Cs₂TlInSb₂ (C2/c, monoclinic); HSE06 hybrid DFT; calculated least direct gap 0.75 eV; calculated band gap with spin-orbit coupling 0.13 eV
Zn5Be3Te8 (P-4); HSE06 hybrid DFT; calculated least direct gap 2.76 eV; calculated band gap with spin-orbit coupling 2.45 eV; density 5.42 g/cm³; energy above competing phases 14 meV/atom
TlYSe₂ (R-3m, rhombohedral); HSE06 hybrid DFT; calculated least direct gap 2.58 eV; calculated band gap with spin-orbit coupling 1.63 eV
LaSiP3 (Pna21); HSE06 hybrid DFT; calculated least direct gap 1.13 eV